Computed values

[DFT-PBEsol] Pt2 Th1 (I4/mmm, tetragonal), (001) surface plane, t_film = 21.5 Å: density of states within about 0.2 eV of the Fermi level = 0.325 states/eV per atom
[hybrid DFT (HSE06)] Co2 La2 Mg1 (P4/mbm, tetragonal): density of states within about 0.2 eV of the Fermi level = 0.618 states/eV per atom
[DFT (r2SCAN)] Ag3 In8 Zn1 (Pm-3m, cubic), (111) surface plane, t_film = 7.5 Å (remark: doubtful): density of states within about 0.2 eV of the Fermi level = 0.363 states/eV per atom
[DFT-PBEsol] Co1 Cu3 Ni1 (I4mm, tetragonal), (110) surface plane, t_film = 7.0 Å: density of states within about 0.2 eV of the Fermi level = 0.833 states/eV per atom, spin polarisation near the Fermi level = -58.56 %, largest spin moment on one atom = 1.848 μB